r2SCAN with HSE06 band edges gives the VPd₃/silicon(111) interface (remark: this method failed its lab check) a φ_Bn of 0.53 eV and a φ_Bp of 0.59 eV.
r2SCAN+rVV10 gives Fm-3m MgSe(100) on Amm2 BaTiO3(100) a work of interfacial separation of 1.02 J/m^2, a minimum distance across the interface d_min of 2.66 angstrom and an interface dipole barrier of -0.38 eV.
a dielectric-dependent hybrid with spin–orbit coupling gives lanthanum scandate/PbHfₓTi₁₋ₓO₃ (x = 0.25), pseudomorphic on LaScO₃(001) a VBM of the first layer relative to the second layer of -0.963 eV, a computed band gap E_g of the first layer of 6.168 eV and a computed band gap E_g of the second layer of 2.471 eV.
r2SCAN with HSE06 band edges gives the NbPd₃/germanium(110) interface (remark: this method failed its lab check) a φ_Bn of 0.52 eV and a φ_Bp of 0.13 eV.
a dielectric-dependent hybrid with spin–orbit coupling predicts that β-Al₁.₅In₀.₂₅Ga₀.₂₅O₃/β-AlₓIn₁₋ₓGaO₃ (x = 0.75), pseudomorphic on β-Al₀.₇₅In₀.₂₅GaO₃(010) (remark: this method failed a lab check: barrier for holes) has a VBM of the first layer relative to the second layer of -0.180 eV.
r2SCAN+rVV10 with HSE06 band edges gives a film of Ba₃P₁₄(010) [P2₁/c] on manganese(II) fluoride (100) [P4₂/mnm] a VBM of the film relative to the substrate of 0.84 eV and a CBM of the film relative to the substrate of -1.54 eV.
r2SCAN+rVV10 with HSE06 band edges gives In(101) on ZrSiO4(101) (zircon structure) a φ_Bn of 2.28 eV.
r2SCAN+rVV10 gives a film of indium(001) [I4/mmm] on barium trisulfide (001) [P-42₁m] (remark: this method failed a lab check: work of separation) a work of interfacial separation of 0.84 J/m^2.